DFT-PBEsol run on rutile TiO2 with 1 In for Ti and 1 interstitial Li in 8 formula units, lowest arrangement found, stress-free, space group P1, the ideal rutile cell's axes a ≤ b (remark: not checked against measurements; functionals disagree on how polar it is; undoped rutile TiO2 comes out much too soft; includes local shifts around the defects) finished: mean polar displacement Δ_Ti along a = 0.026 angstrom, average b-axis polar displacement of titanium atoms = 0.045 angstrom, average polar displacement of Ti along c = 0.017 angstrom
r2SCAN+rVV10 run on anatase TiO2 with 1 Ba for Ti and 2 Ta for Ti in 8 formula units, lowest arrangement found, stress-free, space group P2, the ideal anatase cell's axes a ≤ b (remark: not checked against measurements; includes local shifts around the defects) finished: mean polar displacement Δ_Ti along a = 0.015 angstrom, average b-axis polar displacement of titanium atoms = 0.015 angstrom, average polar displacement of Ti along c = 0.000 angstrom, point-charge polarization with formal ionic charges = 5.8 μC/cm²
DFT (LDA) run on In-substituted perovskite SrTiO3 (1 In_Ti + 1 H_i per 4 f.u.), most stable configuration found, fully relaxed, P1 symmetry, pseudocubic a ≤ b ≤ c (remark: not checked against measurements; omits the quantum motion that keeps real SrTiO3 non-polar; includes local shifts around the defects) finished: mean polar displacement Δ_Ti along a = 0.006 angstrom, average b-axis polar displacement of titanium atoms = 0.031 angstrom, average polar displacement of Ti along c = 0.103 angstrom
r2SCAN+rVV10 run on perovskite-structured PbTiO3, coherently strained (001) film, biaxial ε_∥ = -1%, P4mm symmetry, referred to pseudocubic axes with b ≥ a (remark: not checked against measurements; functionals give different space groups) finished: mean polar displacement Δ_Ti along a = 0.000 angstrom, average b-axis polar displacement of titanium atoms = 0.000 angstrom, average polar displacement of Ti along c = 0.274 angstrom
r2SCAN+rVV10 run on anatase TiO2 co-doped with 1 Ta on Ti and 1 N on O sites per 8 formula units, configuration: lowest energy found, stress: zero, space group: Cm, axes: ideal anatase with a ≤ b (remark: not checked against measurements; includes local shifts around the defects) finished: mean polar displacement Δ_Ti along a = 0.000 angstrom, average b-axis polar displacement of titanium atoms = 0.006 angstrom, average polar displacement of Ti along c = 0.026 angstrom, point-charge polarization with formal ionic charges = 4.0 μC/cm²
DFT (LDA) run on perovskite SrTiO3:N,F (1 N_O + 1 F_O per 4 f.u.), lowest in energy of the configurations tested, no applied stress, space group Pm, referred to pseudocubic axes a ≤ b ≤ c (remark: not checked against measurements; functionals give different space groups; omits the quantum motion that keeps real SrTiO3 non-polar; includes local shifts around the defects) finished: mean polar displacement Δ_Ti along a = 0.039 angstrom, average b-axis polar displacement of titanium atoms = 0.000 angstrom, average polar displacement of Ti along c = 0.032 angstrom
DFT (LDA) run on anatase polymorph of TiO2 with 1 O-site vacancy and substitution of 2 Ti by Lu per 8 formula units, lowest-energy config. found, stress σ = 0, s.g. P1, ideal anatase axes a ≤ b (remark: not checked against measurements; the anatase cell is probably only metastable; the anatase cell is partly reconstructed; an anion lies between two sites, so this means little; includes local shifts around the defects) finished: mean polar displacement Δ_Ti along a = 0.052 angstrom, average b-axis polar displacement of titanium atoms = 0.001 angstrom, average polar displacement of Ti along c = 0.054 angstrom, point-charge polarization with formal ionic charges = 15.0 μC/cm²
DFT (LDA) run on (001) SrTiO3/SrZrO3 perovskite SL, 1 and 1 cation planes in turn, stress-free, space group Pc, pseudocubic axes a ≤ b (remark: not checked against measurements; its symmetry isn't settled; omits the quantum motion that keeps real SrTiO3 non-polar) finished: mean polar displacement Δ_Ti along a = 0.098 angstrom, average b-axis polar displacement of titanium atoms = 0.098 angstrom, average polar displacement of Ti along c = 0.012 angstrom
DFT-PBEsol run on Sc-doped rutile TiO2 with 2 Sc replacing Ti and 1 O vacancy per 8 formula units, most stable configuration found, (001)-oriented film, -2% in-plane biaxial strain, Imm2 symmetry, axes of the ideal rutile cell (a ≤ b) (remark: not checked against measurements; undoped rutile TiO2 comes out much too soft; includes local shifts around the defects) finished: mean polar displacement Δ_Ti along a = 0.053 angstrom, average b-axis polar displacement of titanium atoms = 0.053 angstrom, average polar displacement of Ti along c = 0.000 angstrom, point-charge polarization with formal ionic charges = 7.9 μC/cm²
r2SCAN+rVV10 run on rutile TiO2 with 2 Al for Ti and 1 O vacancy in 8 formula units, lowest arrangement found, (101) film clamped to the lattice of RuO2, space group P1, the ideal rutile cell's axes (remark: not checked against measurements; undoped rutile TiO2 comes out much too soft; includes local shifts around the defects) finished: mean polar displacement Δ_Ti along a = 0.036 angstrom, average b-axis polar displacement of titanium atoms = 0.033 angstrom, average polar displacement of Ti along c = 0.043 angstrom, point-charge polarization with formal ionic charges = 11.8 μC/cm²
r2SCAN+rVV10 run on Ba-substituted perovskite SrTiO3 (2 Ba on Sr sites per 8 formula units), SG Cm, 1 SQS, stress = 0, pseudocubic a ≤ b ≤ c (remark: not checked against measurements; omits the quantum motion that keeps real SrTiO3 non-polar; includes local shifts around the defects) finished: mean polar displacement Δ_Ti along a = 0.030 angstrom, average b-axis polar displacement of titanium atoms = 0.065 angstrom, average polar displacement of Ti along c = 0.065 angstrom
DFT-PBEsol run on rutile TiO2 supercell (8 formula units) with 1 Sc and 1 P substituting for Ti atoms, lowest-energy configuration found, relaxed to zero stress, space group Cm, parent rutile axes with a ≤ b (remark: not checked against measurements; undoped rutile TiO2 comes out much too soft; includes local shifts around the defects) finished: mean polar displacement Δ_Ti along a = 0.029 angstrom, average b-axis polar displacement of titanium atoms = 0.029 angstrom, average polar displacement of Ti along c = 0.033 angstrom
DFT (LDA) run on Zr-substituted perovskite SrTiO3 (1 Zr on Ti sites per 4 formula units), film orientation: (111), biaxial strain: -2%, SG: P1, axes: pseudocubic, a ≤ b ≤ c (remark: not checked against measurements; for one orientation of the dopants; omits the quantum motion that keeps real SrTiO3 non-polar; includes local shifts around the defects) finished: mean polar displacement Δ_Ti along a = 0.001 angstrom, average b-axis polar displacement of titanium atoms = 0.007 angstrom, average polar displacement of Ti along c = 0.052 angstrom
r2SCAN+rVV10 run on perovskite SrTiO3 with 1 La for Sr and 1 N for O in 4 formula units, lowest arrangement found, stress-free, space group P1, pseudocubic axes a ≤ b ≤ c (remark: not checked against measurements; omits the quantum motion that keeps real SrTiO3 non-polar; includes local shifts around the defects) finished: mean polar displacement Δ_Ti along a = 0.019 angstrom, average b-axis polar displacement of titanium atoms = 0.034 angstrom, average polar displacement of Ti along c = 0.026 angstrom
r2SCAN+rVV10 run on perovskite SrTiO3 with 1 Ta for Ti and 1 N for O in 4 formula units, lowest arrangement found, stress-free, space group P4, pseudocubic axes a ≤ b ≤ c (remark: not checked against measurements; omits the quantum motion that keeps real SrTiO3 non-polar; includes local shifts around the defects) finished: mean polar displacement Δ_Ti along a = 0.000 angstrom, average b-axis polar displacement of titanium atoms = 0.000 angstrom, average polar displacement of Ti along c = 0.101 angstrom
r2SCAN+rVV10 run on anatase-type TiO2 containing 2 interstitial H and 2 Ti-site Y for every 8 formula units, lowest-energy config. found, stress σ = 0, s.g. P1, ideal anatase axes a ≤ b (remark: not checked against measurements; the anatase cell is partly reconstructed; includes local shifts around the defects) finished: mean polar displacement Δ_Ti along a = 0.024 angstrom, average b-axis polar displacement of titanium atoms = 0.034 angstrom, average polar displacement of Ti along c = 0.049 angstrom, point-charge polarization with formal ionic charges = 11.5 μC/cm²